Computed values

* LiAgTe (space group Cmme): PET-OMat-S+D3(BJ) (machine-learned potential) (remark: doubtful: it relaxed to a cell whose proportions differ from the given one's by over 8%; without LO-TO splitting) maximum zone-center phonon frequency (no LO-TO splitting) 359 cm-1
* GaAl3P2Bi2 (space group R3m): r²SCAN (remark: without LO-TO splitting) maximum zone-center phonon frequency (no LO-TO splitting) 426 cm-1
* ferroelectric lithium tantalate, at 5 GPa: GGA-PBEsol (remark: without LO-TO splitting) maximum zone-center phonon frequency (no LO-TO splitting) 919 cm-1
* Co4Ni (space group Immm), -1.2% biaxial strain in the (100) plane: PET-OMat-S (machine-learned potential) (remark: without LO-TO splitting) maximum zone-center phonon frequency (no LO-TO splitting) 258 cm-1
* Cu2GaAlSe4 (space group I-42m): MACE-MPA-0 (machine-learned potential) (remark: without LO-TO splitting) maximum zone-center phonon frequency (no LO-TO splitting) 335 cm-1
* monoclinic CaGe2O5, +2% biaxial strain in the (001) plane: r²SCAN (remark: without LO-TO splitting) maximum zone-center phonon frequency (no LO-TO splitting) 859 cm-1
* K2BaSnI6 (space group R3), -0.8% uniaxial strain along [11-20]: r²SCAN (remark: without LO-TO splitting) maximum zone-center phonon frequency (no LO-TO splitting) 108 cm-1
* Nb3Al2 (space group P4/mbm): HISS (remark: without LO-TO splitting) maximum zone-center phonon frequency (no LO-TO splitting) 492 cm-1